Simulation summary

We ran r2SCAN meta-GGA on Al$_3$BN$_4$ (space group No. 215) (remark: without LO-TO splitting) and found that its top zone-centre optical mode is 786 cm-1.
When Cl$_5$Fr$_2$OW (space group No. 107) (under an applied pressure of 2 GPa) is calculated with r2SCAN meta-GGA, the electronic DOS in a window of about ±0.2 eV centered on the Fermi energy is 0.449 states/eV per atom.
When Ni$_6$TiZr (space group No. 65) is calculated with EAM (force field), the average volume per atom is 12 Å3/atom.
We ran PET-MAD-S 1.6+D3(BJ) (machine-learned potential) on Ga$_4$InP$_3$Sb$_2$ (space group No. 8) and found that its shear modulus (VRH average) is 37.72 GPa, its polycrystalline Young's modulus (Hill) is 94.62 GPa, its highest Γ-point phonon frequency of the simulation cell is 362.7 cm-1, its formation energy referenced to the Imm2 phases of InGa$_4$Sb$_5$ and InGa$_4$P$_5$ is 48.21 meV per atom, its VRH Poisson's ratio is 0.254 and its Vickers hardness predicted by an empirical model is 5.696 GPa.